DFT (PBEsol) gives IrCo5Ni4 [P3m1] (at 7.5 GPa) a density of states within about 0.2 eV of the Fermi energy of 1.147 states/eV per atom, a degree of spin polarisation around EF of -47.54 % and a maximum local spin moment of 1.647 μB.